Computed values

amorphous InGaZnO_x (In/Ga/Zn molar ratio 2/3/1), 12 Zn atoms, defect-free, quenched sample 3 | r²SCAN (remark: not checked against measurements; a learned potential made the glass) | standard deviation of the initial-state Zn 1s core-level shift across atoms 0.24 eV | minimum minus mean Zn 1s binding energy in the initial-state approximation -0.53 eV | initial-state EB,max − ⟨EB⟩ for the Zn 1s level of these atoms 0.49 eV
amorphous indium zinc oxide with an atomic In:Zn ratio of 2:1, 24 Zn atoms, defect-free, quenched sample 6 | r²SCAN (remark: not checked against measurements; a learned potential made the glass) | standard deviation of the initial-state Zn 1s core-level shift across atoms 0.30 eV | minimum minus mean Zn 1s binding energy in the initial-state approximation -0.76 eV | initial-state EB,max − ⟨EB⟩ for the Zn 1s level of these atoms 0.62 eV